Simulation summary

With r²SCAN+rVV10, we obtain for the reaction MoO2Cl2 → MoO2Cl* + Cl* on clean TiN(100) surface (A = 1.16 nm² per cell) a partial charge of the reacting Ti atom at the transition state from Bader analysis of 1.86 e, a partial charge of the reacting Mo atom at the transition state from Bader analysis of 1.70 e and a partial charge of the reacting Cl atom at the transition state from Bader analysis of -0.72 e.
With r²SCAN+rVV10, we obtain for the etch step *TiF2 + HF(g) → *TiF2-F + H (on 1 O) (HF splitting its H-F bond; once the site has reacted with 2 HF) on clean anatase TiO2 (101) slab (surface area of 1.16 nm² per cell) a TS Bader partial charge on the reacting Ti atom of 2.43 e, a TS Bader partial charge on the reacting O atom of -1.15 e, a TS Bader partial charge on the reacting F atom of -0.76 e and a TS Bader partial charge on the reacting H atom of 0.71 e.
With r²SCAN+rVV10, we obtain for the reaction Hf(NMe2)4 → C8H23HfN4* + H* (by C-H scission; Hf(NMe2)4 = tetrakis(dimethylamido)hafnium) at a full inhibitor layer of acetylacetone (enol) (bound by Hacac → C5H7O2* + H*; 2.6 per nm²) on clean C54-TiSi2(001) (A = 1.57 nm² per cell) (remark: the slab has a lower form) a partial charge of the reacting Ti atom at the transition state from Bader analysis of 1.36 e, a partial charge of the reacting Si atom at the transition state from Bader analysis of -0.62 e, a partial charge of the reacting C atom at the transition state from Bader analysis of 0.52 e and a partial charge of the reacting H atom at the transition state from Bader analysis of -0.53 e.